Simulation summary

formula	space group	method	result
Tl2Ga2AlAs5	No. 119	HISS	calculated band gap Eg 0.7 eV
TiTaAl	P63/mmc	PBEsol	DOS within ~0.2 eV of EF 0.409 states/eV per atom; G_Hill 90.62 GPa; Hill-averaged Young's modulus 227.9 GPa; C11 289.6 GPa; C12 106.6 GPa; C13 69.07 GPa